DFT results

Compound & Symmetry & Functional & Result & experiment \\
\hline
Sr2CoPdN & P4/mmm & DFT-r2SCAN & occupation n_3d per Co atom 7.7; Co 3d-band center vs. EF (occupied states) -2.25 eV; occupation n_4d per Pd atom 9.7; Pd 4d-band center vs. EF (occupied states) -2.28 eV; occupation n_2p per N atom 4.5; N 2p-band center vs. EF (occupied states) -3.97 eV & - \\
Ag2VF8 & C2/m & r²SCAN+rVV10 & Ag 4d PDOS at EF (states/eV/Ag atom) 0.41; V 3d PDOS at EF (states/eV/V atom) 0.037; F 2p PDOS at EF (states/eV/F atom) 0.047 & - \\
Y2Ni4GaSn3 & P-4m2 & DFT-r2SCAN & hyperbolic window width 0.00 eV; absorptive part ε2 of the interband dielectric function averaged from 800 to 2500 nm 28 & - \\
rock-salt EuTe & Fm-3m & DFT-HSE06 & calculated energy band gap 0.75 eV & optical gap 2.0 eV (4f-5d edge, optical spectroscopy) \\